Task: estimate the GGA-PBEsol result for Ga4AlZn3 [R-3m, no. 166] (remark: doubtful: the cell and its end members may not have kept one structure).
Answer: alloy formation enthalpy from the R-3m parent compounds Zn3Ga5 and Zn3Al5 5.338 meV per atom

Task: estimate the MACE-MPA-0 (machine-learned potential) result for GaAl4Zn3 [R-3m, no. 166] (remark: doubtful: the cell and its end members may not have kept one structure).
Answer: alloy formation enthalpy from the R-3m parent compounds Zn3Ga5 and Zn3Al5 -0.873 meV per atom